Simulation summary

Formula; System; Method; Remark; Result
substitutional Mg at the Ta site 4.0 Å below the Al-terminated Al3Ta(110) surface; -; BEEF-vdW on rescaled rev-vdW-DF2 geometries; the same calculation in rev-vdW-DF2 missed its lab check on pure metals; substitutional energy of Mg at the Ta site (μ_Mg and μ_Ta from the pure solids) 1.68 eV
Sc in place of one Ru atom 2.1 Å below the Ru(0001) surface; -; r2SCAN+rVV10 on rescaled rev-vdW-DF2 geometries; the same calculation in rev-vdW-DF2 missed its lab check on pure metals; "substitutional energy of Sc at the Ru site (μ_Sc and μ_Ru from the pure solids) -0.64 eV; segregation energy relative to the equivalent site 4.2 Å below the surface (negative if this site is favored) -0.46 eV"
substitutional Ta on one Si site 0.6 Å below the Si-terminated C54-TiSi2(111) surface; a < b < c setting; BEEF-vdW on rescaled rev-vdW-DF2 geometries; "the same calculation in rev-vdW-DF2 missed its lab check on pure metals; the clean surface is partly reconstructed"; "substitutional energy of Ta at the Si site (μ_Ta and μ_Si from the pure solids) 2.30 eV; segregation energy relative to the equivalent site 4.4 Å below the surface (negative if this site is favored) 0.76 eV"
substitutional As on one Si site 3.2 Å below the Si-terminated Mo3Si(110) surface; -; r2SCAN+rVV10 on rescaled rev-vdW-DF2 geometries; the same calculation in rev-vdW-DF2 missed its lab check on pure metals; ΔE_sub (As from AsH3(g) − 3/2 H2(g), Si to Si(s)) 0.47 eV